Calculated properties

WAg5Zn4 (space group No. 123) was studied in PET-OMat-S (machine-learned potential), where its shear modulus (Hill average) equals 23.27 GPa, its Young's modulus (Hill average) equals 64.71 GPa, its elastic constant C11 equals 185.8 GPa, its elastic constant C12 equals 45.17 GPa, its elastic constant C13 equals 82.42 GPa and its elastic constant C33 equals 109.0 GPa. SnS2 (space group No. 166) was studied in DFT-LDA, where its shear modulus (Hill average) equals 25.08 GPa, its Young's modulus (Hill average) equals 62.19 GPa, its elastic constant C11 equals 130.3 GPa, its elastic constant C12 equals 33.84 GPa and its elastic constant C13 equals 20.23 GPa. FeRu7 (space group No. 225) was studied in MACE-MPA-0 (machine-learned potential), where its shear modulus (Hill average) equals 176.4 GPa, its Young's modulus (Hill average) equals 438.1 GPa, its elastic constant C11 equals 448.7 GPa, its elastic constant C12 equals 199.5 GPa, its elastic constant C44 equals 222.8 GPa and its Poisson's ratio (Hill average) equals 0.242. Experiment gives MnFeCoNi (Fm-3m) a shear modulus of 77 GPa (polycrystal). MnFeCoNi (space group No. 160) was studied in MEAM (force field), where its shear modulus (Hill average) equals 66.11 GPa, its Young's modulus (Hill average) equals 176.8 GPa, its elastic constant C11 equals 281.6 GPa, its elastic constant C12 equals 133.9 GPa, its elastic constant C13 equals 122.5 GPa and its elastic constant C33 equals 303.6 GPa. Cu5Al3 (space group No. 156) was studied in EAM (force field), where its shear modulus (Hill average) equals 20.16 GPa, its Young's modulus (Hill average) equals 55.78 GPa, its elastic constant C11 equals 106.0 GPa, its elastic constant C12 equals 75.93 GPa, its elastic constant C13 equals 56.65 GPa and its elastic constant C33 equals 130.1 GPa. Within MACE-MPA-0 (machine-learned potential), Fe2CrCSn (space group P4/mmm) is found to have a shear modulus (Hill average) of 86.25 GPa, a Young's modulus (Hill average) of 218.6 GPa, an elastic constant C11 of 320.8 GPa, an elastic constant C12 of 115.2 GPa, an elastic constant C13 of 71.87 GPa and an elastic constant C33 of 265.0 GPa. Ba3Mn2O3S4 (space group No. 173) was studied in CHGNet 0.3.0 (machine-learned potential), where its shear modulus (Hill average) equals 11.23 GPa, its Young's modulus (Hill average) equals 30.74 GPa, its elastic constant C11 equals 58.27 GPa, its elastic constant C12 equals 36.96 GPa, its elastic constant C13 equals 31.35 GPa and its elastic constant C33 equals 43.42 GPa. Hf4Mo (space group No. 166) (same cell size and shape as Ta4Mo) was studied in PET-OMat-S (machine-learned potential), where its shear modulus (Hill average) equals 52.63 GPa, its Young's modulus (Hill average) equals 145.4 GPa, its elastic constant C11 equals 284.8 GPa, its elastic constant C12 equals 178.5 GPa, its elastic constant C13 equals 157.0 GPa and its elastic constant C33 equals 281.5 GPa. Within DFT (PBEsol), TiGeO4 (space group No. 82) (same cell size and shape as SiGeO4) is found to have a shear modulus (Hill average) of 5.00 GPa, a Young's modulus (Hill average) of 13.98 GPa, an elastic constant C11 of 38.78 GPa, an elastic constant C12 of 7.29 GPa and an elastic constant C13 of 21.53 GPa. YRh2GaPb (space group No. 129) was studied in MACE-MPA-0 (machine-learned potential), where its shear modulus (Hill average) equals 18.37 GPa, its Young's modulus (Hill average) equals 51.94 GPa, its elastic constant C11 equals 112.6 GPa, its elastic constant C12 equals 83.66 GPa, its elastic constant C13 equals 99.68 GPa and its elastic constant C33 equals 131.5 GPa. LiHg2GaSe4 (space group No. 82) was studied in PET-OMat-S+D3(BJ) (machine-learned potential), where its shear modulus (Hill average) equals 14.53 GPa, its Young's modulus (Hill average) equals 39.14 GPa, its elastic constant C11 equals 54.70 GPa, its elastic constant C12 equals 39.19 GPa, its elastic constant C13 equals 35.74 GPa and its elastic constant C33 equals 53.53 GPa. Na2InAlSe4 (space group No. 82) was studied in WC, where its shear modulus (Hill average) equals 8.42 GPa, its Young's modulus (Hill average) equals 22.67 GPa, its elastic constant C11 equals 56.78 GPa, its elastic constant C12 equals 22.41 GPa and its elastic constant C13 equals 23.82 GPa. Within r2SCAN meta-GGA, Au2In2S3Te (space group C2) is found to have a shear modulus (Hill average) of 12.40 GPa, a Young's modulus (Hill average) of 31.50 GPa, a Poisson's ratio (Hill average) of 0.270, a longitudinal speed of sound in a polycrystal of 2.450 km/s and a transverse speed of sound in a polycrystal of 1.376 km/s. Within MACE-MPA-0 (machine-learned potential), Mg3Zn3Se2Te4 (space group P3m1) is found to have a shear modulus (Hill average) of 17.28 GPa, a Young's modulus (Hill average) of 45.75 GPa, an elastic constant C11 of 69.61 GPa, an elastic constant C12 of 34.76 GPa, an elastic constant C13 of 27.19 GPa and an elastic constant C33 of 72.89 GPa. Within SevenNet-0 (machine-learned potential), K2CdGe (space group No. 63) is found to have a shear modulus (Hill average) of 7.20 GPa, a Young's modulus (Hill average) of 18.40 GPa, a Poisson's ratio (Hill average) of 0.278, a longitudinal speed of sound in a polycrystal of 2.716 km/s, a transverse speed of sound in a polycrystal of 1.505 km/s and an elastic Debye temperature of 153.5 K. Within MACE-MPA-0 (machine-learned potential), HfZr3Co4 (space group No. 47) is found to have a shear modulus (Hill average) of 36.63 GPa, a Young's modulus (Hill average) of 100.5 GPa, a Poisson's ratio (Hill average) of 0.372, a longitudinal speed of sound in a polycrystal of 4.507 km/s, a transverse speed of sound in a polycrystal of 2.033 km/s and an elastic Debye temperature of 270.3 K. La2YAu3O6 (space group No. 12) was studied in SevenNet-l3i5 (machine-learned potential), where its shear modulus (Hill average) equals 19.84 GPa, its Young's modulus (Hill average) equals 55.90 GPa, its Poisson's ratio (Hill average) equals 0.409, its longitudinal speed of sound in a polycrystal equals 4.075 km/s, its transverse speed of sound in a polycrystal equals 1.602 km/s and its elastic Debye temperature equals 203.1 K. Within PET-OMat-S+D3(BJ) (machine-learned potential), Mg8SeTe7 (space group No. 25) is found to have a shear modulus (Hill average) of 10.31 GPa, a Young's modulus (Hill average) of 28.39 GPa, a Poisson's ratio (Hill average) of 0.377, a longitudinal speed of sound in a polycrystal of 3.714 km/s, a transverse speed of sound in a polycrystal of 1.652 km/s and an elastic Debye temperature of 174.7 K. TaRhCoPt (space group No. 47) was studied in SevenNet-0 (machine-learned potential), where its shear modulus (Hill average) equals 70.77 GPa, its Young's modulus (Hill average) equals 194.2 GPa, its Poisson's ratio (Hill average) equals 0.372, its longitudinal speed of sound in a polycrystal equals 4.737 km/s, its transverse speed of sound in a polycrystal equals 2.138 km/s and its elastic Debye temperature equals 294.9 K. YTaN2O (space group No. 46) was studied in MACE-MPA-0 (machine-learned potential), where its shear modulus (Hill average) equals 101.9 GPa, its Young's modulus (Hill average) equals 259.5 GPa, its energy relative to the Fmmm structure equals -52.74 meV/atom, its Poisson's ratio (Hill average) equals 0.274, its longitudinal speed of sound in a polycrystal equals 6.318 km/s and its transverse speed of sound in a polycrystal equals 3.527 km/s. TiNb2Pb (space group No. 131) was studied in PET-OMat-S (machine-learned potential) (remark: doubtful: the cell is unstable against strain in DFT), where its shear modulus (Hill average) equals 16.59 GPa, its Young's modulus (Hill average) equals 47.67 GPa, its elastic constant C11 equals 177.6 GPa, its elastic constant C12 equals 118.7 GPa, its elastic constant C13 equals 87.44 GPa and its elastic constant C33 equals 186.0 GPa. NbAu7 (space group No. 225) was studied in r2SCAN meta-GGA (remark: doubtful: the cells may be in different spin or electronic states, so their differences needn't come from the stated change), where its shear modulus (Hill average) equals 17.67 GPa, its Young's modulus (Hill average) equals 51.14 GPa, its elastic constant C11 equals 180.2 GPa, its elastic constant C12 equals 150.1 GPa and its elastic constant C44 equals 19.71 GPa. CrPt4Zn (space group No. 123) was studied in HSE06 hybrid DFT (remark: not the ground state; doubtful), where its shear modulus (Hill average) equals 85.36 GPa, its Young's modulus (Hill average) equals 226.2 GPa, its elastic constant C11 equals 399.1 GPa, its elastic constant C12 equals 91.62 GPa, its elastic constant C13 equals 163.1 GPa and its elastic constant C33 equals 302.6 GPa. CsNbCl6 (space group No. 216) was studied in PET-OMat-S (machine-learned potential), where its shear modulus (Hill average) equals 1.16 GPa, its Young's modulus (Hill average) equals 3.21 GPa, its elastic constant C11 equals 5.33 GPa, its elastic constant C12 equals 3.98 GPa, its elastic constant C44 equals 1.69 GPa and its Poisson's ratio (Hill average) equals 0.379.